DFT results

orthorhombic Ru2Ta in Pnma by DFT (r2SCAN) → formation energy from the elements -0.32 eV/atom
tetragonal CdCs2SnTe4 in I-42m by r²SCAN+rVV10 → formation energy from the elements -0.82 eV/atom
Ca2Hf5O12 in P1 by hybrid DFT (HSE06) → formation energy from the elements -3.53 eV/atom
LaB3O6 in P21 by hybrid DFT (HSE06) → formation energy from the elements -2.88 eV/atom
orthorhombic O3Ti2 in Immm by r²SCAN+U → formation energy from the elements -3.15 eV/atom; vs experimental value: O3Ti2 (β, R-3c): formation enthalpy = -1520.9 kJ/mol, or -3.1526 eV/atom (298 K)
rhombohedral C2MoZr in R3m by DFT (r2SCAN) → formation energy from the elements -0.47 eV/atom
BaIn2Se4 in Fddd by HSEsol → formation energy from the elements -1.21 eV/atom
rhombohedral F6MoTl3 in R-3 by r²SCAN+U → formation energy from the elements -2.31 eV/atom
hexagonal BeS in P6_3mc by DFT (r2SCAN) → formation energy from the elements -1.22 eV/atom; vs experimental value: BeS (F-43m): formation enthalpy = -55.8 kcal/mol (298 K)
Ca2AgAuTi4O12 in P42/nmc by DFT (r2SCAN) → formation energy from the elements -2.72 eV/atom
monoclinic Al2LiMg4Na3O24P6 in C2 by DFT (r2SCAN) → formation energy from the elements -2.72 eV/atom
YZr2Co2NiSb3 in Imm2 by DFT (r2SCAN) → formation energy from the elements -0.81 eV/atom